Simulation summary

[GGA-PBE] CsF₄Mn (P4/mbm): density = 4.06 g/cm³, energy above competing phases = 4 meV/atom, cohesive energy = 4.19 eV/atom